Simulation summary

[HSE06 hybrid DFT] wurtzite AlN (P63mc), Li on Al's site next to Sc on Al's site, charge -1, spin 1/2, about Cs symmetry, nucleus: Al with 4 N at 1.85 to 1.91 Å, 1.85 Å from the atom with the most spin, mean of 2 alike (remark: the isotropic part lacks core polarization): a_iso(²⁷Al) = -25.4 MHz, ²⁷Al anisotropic hyperfine constant b (A∥ = a + 2b) = 1.08 MHz
[PBEsol on r²SCAN+rVV10 geometries] unsupported w-GaN(0001) film (P6_3mc, 10 cation layers), 2×2 cell, adsorbates: OH⁻ (positive face) and H⁺ (negative face), coverage 3 per 35 Å² on each face (remark: not checked against measurements): E_surf (mean of both faces, relative to the crystal and free H2O at 0 K) = 0.24 J/m^2, ΔE vs. bulk WZ (P63mc) + free H₂O at 0 K = 26.6 meV per cation
[HSE06 hybrid DFT] periclase (MgO), Ga_Mg-Ga_Mg pair, ground-state structure at each charge state q (remark: the pair may not be bound; not checked against measurements): (+2/0) charge transition level above the VBM at -1.5% hydrostatic volume change = 5.374 eV, (+2/0) charge transition level above the VBM at +1.5% hydrostatic volume change = 5.184 eV, (+2/0) transition level above the valence band maximum under -2% biaxial (001) in-plane strain, for the lowest-energy orientation = 5.413 eV, (+2/0) transition level above the valence band maximum under +2% biaxial (001) in-plane strain, for the lowest-energy orientation = 5.092 eV, thermodynamic transition level (+2/0) relative to the valence band maximum, uniaxial stress along [110] giving -1% strain, energetically preferred orientation = 5.277 eV, thermodynamic transition level (+2/0) relative to the valence band maximum, uniaxial stress along [110] giving +1% strain, energetically preferred orientation = 5.185 eV
[HSE06 ΔSCF on r²SCAN+rVV10 geometries] amorphous HfO2 with 6.7 F per nm², surface Hf atom (bonded to 3 O and 3 F, and to N of the adsorbate; 2.7 Å below the adsorbate-free surface's top heavy atom) beside intact adsorbed HNMe2, coverage 0.84 per nm² (remark: its lab check passed, but had no case like this; one small patch, and a learned potential made the glass; the surface is metastable, as it has a lower form; its calibration, in a metal, may not carry over; a bond of the surface opens; less sure for a transition metal in a compound): BE(Hf 4f7/2) relative to E_vac of the surface prior to adsorption (single-line experimental calibration) = 22.48 eV
[r²SCAN+rVV10] a free-standing (001) film of 6 cation layers cut from monoclinic (P21/c) HfO2, 2×1 cell, bare, doped with 1 Ta for Hf and 1 N for O per 53 Å² cell, dopants in the middle layers (remark: not checked against measurements; the k-mesh can miss a band edge): ionization energy of the surface with the higher vacuum level = 7.40 eV, lower of the two faces' vacuum levels minus the valence band edge energy = 7.17 eV, electron affinity referenced to the higher of the slab's two vacuum levels = 3.64 eV, E_EA on the low-vacuum-level side of the slab = 3.41 eV, theoretical energy band gap (counting any surface states) = 3.76 eV
[r²SCAN+rVV10] single Re atom on free-standing ML 1H-MoTe₂ with one empty Te column (remark: this method missed its lab check; the path didn't fully converge; may not be converged): transition-state energy for penetration relative to the free atom = -5.28 eV, transition-state energy for passing through the sheet, relative to bulk Re = 2.68 eV, relative energy of the pass-through transition state (zero: adatom on pristine sheet) = -3.80 eV
[r2SCAN meta-GGA] Tl-doped InAs (F-43m, 2.8×10²⁰ cm⁻³, 1.56% of In sites substituted), neutral dopants in a periodic supercell, lattice constants fixed at the undoped r2SCAN+rVV10 values, without SOC (remark: not checked against measurements): impurity scattering potential for electrons (rms matrix element times cell volume) at q = 0.45 Å⁻¹ and 1.25 eV from the conduction band edge = 55 eV Å³
[r2SCAN meta-GGA] zinc selenide (ZnSe) (F4̄3m), pure shear stress on the (111) plane in the [112̄] direction: energy increase ΔE relative to the unsheared crystal at 21% shear strain = 56.8 meV atom⁻¹, energy increase ΔE relative to the unsheared crystal at 24.5% shear strain = 74.2 meV atom⁻¹, energy increase ΔE relative to the unsheared crystal at 28% shear strain = 93.0 meV atom⁻¹, energy increase ΔE relative to the unsheared crystal at 31.5% shear strain = 112.9 meV atom⁻¹, energy increase ΔE relative to the unsheared crystal at 35% shear strain = 133.9 meV atom⁻¹, energy increase ΔE relative to the unsheared crystal at 38.5% shear strain = 156.0 meV atom⁻¹
[harmonic transition-state theory on RPBE//rev-vdW-DF2] the reaction SiH2F* → SiHF* + H* on Pt(111) (remark: the saddle is mainly another motion than the bond's breaking): log₁₀ of the forward rate constant k_f (s⁻¹) at 200 °C = 11.8, log₁₀ of the forward rate constant k_f (s⁻¹) at 300 °C = 11.9, log₁₀ of the forward rate constant k_f (s⁻¹) at 400 °C = 11.9, log10 of the site-normalized backward rate constant in s⁻¹ at unit coverages, 300 °C = 3.5
[r2SCAN meta-GGA] excess Na atom in non-crystalline Ni₅₀Zr₅₀, initial guess: largest voids, structure relaxed, mean across sites (remark: a learned potential made the glass): QTAIM charge of Na at the equilibrium position = 0.70 e, Na Bader volume at the local minimum = 7.7 Å3, magnetic moment on Na at its relaxed site = 0 μB, equilibrium distance between Na and the closest atom = 2.61 Å
[r²SCAN+rVV10] La,P co-doped antipolar orthorhombic Pbca Hf₀.₅Zr₀.₅O₂ with 3.12% La and 3.12% P on the cation sites, stress-free, Hf₁₅Zr₁₅LaPO₆₄ SQS supercell, one configuration (remark: not checked against measurements): energy relative to the polar orthorhombic Pca2_1 phase = 7.0 meV per formula unit
[HSE06 on r²SCAN geometries] amorphous phase of In-Ga-Zn-O with 3:2:1 cation stoichiometry, nearest metal to an H on metal at an O vacancy holding one H (charge +1) (remark: such values missed their lab check; a learned potential made the glass; some sites include a lasting rearrangement of the glass): average absolute value of e²qQ/h (C_Q) for ⁷¹Ga at 13 such sites occupied by gallium = 17.9 MHz, lowest absolute value of e²qQ/h (C_Q) for ⁷¹Ga among 13 such sites occupied by gallium = 9.7 MHz, ⁷¹Ga nuclear quadrupole coupling constant C_Q (largest absolute value, 13 sites with Ga in that position) = 30.4 MHz, 1σ spread of the ⁷¹Ga NQCC (C_Q, absolute value) across 13 Ga-occupied sites = 6.8 MHz, average magnitude of ⁷¹Ga C_Q in GaO_3H_1 environments (7 sites) = 20.4 MHz, average magnitude of ⁷¹Ga C_Q in GaO_4H_1 environments (6 sites) = 15.0 MHz
[HSE06-D3(BJ)//r²SCAN+rVV10] clean GaN(10-10), with one Si atom in the nearest like top site that isn't bonded to the site, reaction NH3(g) → NH2* + H* (dissociative adsorption; NH2 goes to the Ga atom and H to the N atom) at two bonded surface atoms (bare Ga and bare N), 1.32 nm² cell (remark: not checked against measurements; the adsorbed state is at another site): pre-reaction adsorption energy, negative when bound = -1.97 eV
[RPBE//rev-vdW-DF2] reaction Ti(CH3)(Cp)* → Ti(Cp)* + CH3* on Si/Ti-terminated Ti5Si3(0001) (remark: the program warned about an electronic state): activation barrier relative to the adsorbed reactant = 0.27 eV
[RPBE] indium interfacial diffusion at the coincidence-lattice interface of Rh(111) against Al-terminated Al₂O₃(0001) in its α phase, lattices matched 3:1 by surface cells, in-plane rotation 30°, Al₂O₃ lattice strained to fit by -2.2% and -2.2% (remark: the same calculation in r2SCAN missed its lab check; an idealized interface; the cell's two interfaces act on each other across the thin layer): relative energy of substitutional In, referenced to the most stable In state there = 0.24 eV, relative energy of the substitutional In–vacancy pair on Rh sites, referenced to the most stable In state there = 0.00 eV
[rev-vdW-DF2] solid Cd(C8H18O4)(hfac)2 (C8H18O4 has SMILES COCCOCCOCCOC), molecular crystal, space group Pna21, 4 formula units per primitive cell: density ρ = 1.810 g/cm3, shortest cell axis length = 11.713 Å, second largest of the lattice parameters a, b and c = 14.329 Å, greatest of the three unit-cell edge lengths = 15.412 Å, frequency of the lowest optical mode at the Γ point = 9 cm-1
[r2SCAN meta-GGA] hafnium zirconium oxide (HfZrO₄) (Pc), Al_Zr-Hᵢ pair, overall spin moment 1 μB when the defect charge is -1, 0 μB when it is -2, metastable arrangement when it is -1 (remark: one charge is never the lowest (negative U); from an extrapolated curve; such barriers missed their lab check, and real ones can be far lower): classical electron trapping barrier from configuration-coordinate potential energy curves, defect charge -1 before capture = 0.02 eV
[rev-vdW-DF2] SiI3N(C(CH3)(NCH(CH3)2))(CH(CH3)2) adsorbed on Ni/Si-terminated NiSi(010) (axes b < a < c) (remark: this method missed its lab check on binding energies; the surface itself rearranges; a lower, chelated state may have been missed): harmonic-oscillator adsorption free energy at 10 Pa, 200 °C = 0.52 eV, harmonic-oscillator adsorption free energy at 10 Pa, 300 °C = 0.82 eV, harmonic-oscillator adsorption free energy at 10 Pa, 400 °C = 1.12 eV
[r²SCAN+rVV10] bilayer of H-WSTe (S-W-Te from the bottom) midway between AbA BcB and AbA CaC stacking, sites labeled bottom to top, uppercase for anions and lowercase for cations (remark: not checked against measurements; rough, as the gap is nearly or fully closed): stacking energy relative to AbA BcB = 21.93 meV per unit cell, interlayer separation measured between the facing planes of atoms = 3.458 Å, electrostatic potential jump from the vacuum below to the vacuum above = 2722.0 mV
[HSE06 on r²SCAN geometries] amorphous phase of In-Ga-Zn-O with 3:1:2 cation stoichiometry, In atom (neighbours O at 2.06, 2.10, 2.13, 2.13 and 2.17 Å; nearest metal Zn at 2.87 Å; 6.23 Å from the defect) at an O vacancy holding one H (charge 0; as H on metal; the missing O was bonded to 2 In and 1 Ga; nearest metals Ga at 1.8 Å, In at 2.4 Å, In at 2.5 Å, Ga at 3.1 Å and Zn at 3.2 Å) (remark: not checked against measurements; a learned potential made the glass; it may ionize in a larger cell; this method's Ga and In couplings were 30 to 70% too small in two measured radicals; the isotropic part lacks core polarization; this form is never the stable one in HSE06): isotropic hyperfine parameter a for In-115 = 86.0 MHz, principal ¹¹⁵In hyperfine coupling constant of least magnitude = 84.0 MHz, ¹¹⁵In HFCC (intermediate-magnitude principal component) = 84.0 MHz, largest-magnitude eigenvalue of the In-115 hyperfine matrix = 91.0 MHz
[r2SCAN meta-GGA] amorphous oxide of Ga and Zn in the atomic ratio 1:5, O atom (bonded to 4 Zn; 3.65 Å from the defect) at interstitial H (charge +1; as a hydroxyl; nearest metals Ga at 2.4 Å, Zn at 2.4 Å, Zn at 2.5 Å, Ga at 2.6 Å and Zn at 2.7 Å) (remark: not checked against measurements; a learned potential made the glass; without the cell's charged background, about 0.2 eV higher per unit of positive charge; with the core hole its sign may differ): ΔE_B(O 1s, initial state) with respect to the pristine-film O average = -0.48 eV, initial-state O 1s core-level shift (CLS) from the same atom's binding energy in the pristine structure = -0.04 eV
[r²SCAN+rVV10] a shorted capacitor of wurtzite Al0.67Sc0.33N (0001) between Pt(111) electrodes, 8 cation planes thick, ordered alloy with zigzag chains of the rarer cation, fcc Pt strained to fit the film, abrupt single-domain model, polarized from bottom to top, with one added N atom in the layer of cation plane 5 from the bottom, one per 55 Å², neutral cell, planes counted from the interface that the polarization points away from (remark: not checked against measurements): defect-induced band-edge shift in cation plane 7 (referenced to E_F) = 0.15 eV, defect-induced band-edge shift in cation plane 8 (referenced to E_F) = 0.07 eV
[r²SCAN+rVV10] (111) surface of germanium with every outermost atom terminated by a single hydrogen atom, etch step (*Ge)GeBr3 + HF(g) + H2O(g) → *GeH + GeBr3F(g) + H2O(g) (HF breaking the last Ge-Ge back bond, with H2O as the proton's relay), 1.25 nm² surface cell: Ge-F distance at the transition state (a bond that the reaction forms) = 1.86 Å, O-H distance at the transition state (a bond that the reaction forms) = 0.99 Å, Ge-H distance at the transition state (a bond that the reaction forms) = 1.88 Å, scissile F–H bond length in the transition structure = 1.73 Å, scissile O–H bond length in the transition structure = 1.38 Å, scissile Ge–Ge bond length in the transition-state geometry = 2.92 Å
[r2SCAN meta-GGA] interstitial O in amorphous In-Ga-Zn oxide (In:Ga:Zn = 1:3:6), at a site where it rests at charge 0 as a peroxide ion, with O bonded to Zn at 1.92 Å, Zn at 1.95 Å, Zn at 2.24 Å, and O bonded to Zn at 1.98 Å, Zn at 2.10 Å, Fermi level at the conduction band minimum, against ½O2 (remark: a learned potential made the glass; not checked against measurements, and a related check on crystals missed; a single hole may be bound too weakly; one site in one model; includes a lasting rearrangement of the glass): E_form, charge state -1 = -0.58 eV
[PBE0-D3(BJ)/SMD//B3LYP-D4] Si-H bond scission in Si(SiH₃)(OH)₂-H by OH⁻ and N(CH₃)₄⁺ in aqueous solution (model of silicon), 3 more waters included explicitly, 1 mol dm⁻³ etchant with its components already associated, proceeds associatively (remark: this method missed its lab check): Gibbs energy of activation at 25 °C taken as the largest increase from the reactants or any preceding minimum = 45.4 kJ/mol, log10 of the reaction rate per bond in 1/s from the Eyring equation at 25 °C with the preassociated etchant complex at 1 M = 4.8
[r²SCAN+rVV10] rearranged form of amorphous Si₃N₄ with F and NH, after adsorbing 5.2 HF per nm², 1.16 nm² surface cell (remark: a rebuilt layer, which a real surface needn't reach; one patch of a glass that a learned potential made): vacuum-referenced VBM of the slab's upper half = -5.18 eV, conduction band minimum of the slab's upper half relative to vacuum = -0.97 eV
[GGA-PBEsol] α-cristobalite SiO2(101) with 4.9 single silanols per nm², band of the bend of CH bonded to two C and Hf (the 5th highest in wavenumber of 7 such; one mode per cell) at the reacting site after the step O-H* + Hf(MeCp)2Me(OMe) → O-Hf(MeCp)Me(OMe)* + MeCpH, 1.6 nm² cell (remark: not checked against measurements; the product may have lower forms; rough, from few k-points): per-cell infrared absorption intensity summed over x and y in the surface plane = 15 km/mol
[r²SCAN+rVV10] Li-Ti codoped zincblende GaN with 12.5% and 25% of the cations replaced, respectively, stress-free, Ga₃₀Ti₁₂Li₆N₄₈ SQS supercell, one configuration: effective coordination of Ga atoms = 3.9, average length of bonds to Ga = 1.944 Å, effective coordination of Li atoms = 3.7, average length of bonds to Li = 2.025 Å, effective coordination of Ti atoms = 3.9, average length of bonds to Ti = 1.918 Å
[r2SCAN meta-GGA] low-density a-InGaZnO₄ model with ρ = 5.53 g·cm⁻³, H atom (neighbours In at 1.82 Å (which has 3 O); nearest O at 2.70 and 2.77 Å) at an O vacancy with one H 2.5 Å away (charge -1; as H on metal; the missing O was bonded to 4 In; the metals nearest to the vacant site are In at 1.9 Å, In at 2.0 Å, In at 2.5 Å, In at 2.7 Å and Ga at 3.6 Å) (remark: such values missed their lab check, which had only other elements; a learned potential made the glass; metals trap two of the electrons, and in HSE06 such forms are almost never as stable as charge +1; includes a lasting rearrangement of the glass): C_Q (e²qQ/h) of ²H = 0.045 MHz, electric-field-gradient (EFG) asymmetry η = 0.07
[DLPNO-CCSD(T)/CBS//B3LYP-D4 plus ωB97M-V/SMD solvation] aqueous cleavage of the Si-As bond of SiH2(OH)-AsH2 (a cluster model of arsenic-doped silicon) by acid hydrolysis with H3O⁺, plus 3 explicit H2O, etchant conc. 1 M, proceeding associatively (remark: this method missed its lab check; no saddle was found, so a constrained structure stands in for it; in ωB97M-V/SMD it lies below a neighboring minimum, so is no barrier from that side; probably too high, as the hydronium must stay beside the bond): free energy of the second transition state (formation of the Si–O bond) relative to the isolated reactants at 25 °C = 66.8 kJ/mol
[LDA + Kubo-Greenwood on PBEsol geometries] Co₅₀Ti₅₀ in the amorphous state, liquid-quenched, ferromagnetic initialisation, clamped nuclei (remark: the same calculation in PBEsol missed its lab check on glasses; a learned potential made the glass): residual resistivity for spin along the initial magnetization, that channel alone = 340 micro-ohm cm, residual resistivity of one spin channel alone, spin antiparallel to the starting moments = 340 micro-ohm cm
[ωB97X-D3(BJ)] gas-phase oxidative addition Ir(hfac)(CO)₂ + CH₄ → IrH(hfac)(CH₃)(CO)₂, hfac = 1,1,1,5,5,5-hexafluoropentane-2,4-dionate, hfac: hexafluoroacetylacetonate: Hirshfeld charge on Ir in the product = 0.22 e